Compound  Space group  Theory  Result
NaEuTiNbO6F  No. 74  r²SCAN  site moments (Eu) 6.02 μB
Fe2Ni6Pt  No. 12  r²SCAN  site moments (Fe) 3.15 μB; site moments (Pt) 0.35 μB
FePd2Pt6  P42/mnm  r²SCAN  site moments (Fe) 3.59 μB; site moments (Pd) 0.31 μB
RbCa2NpBr8  No. 10  r2SCAN+U  site moments (Np) 3.78 μB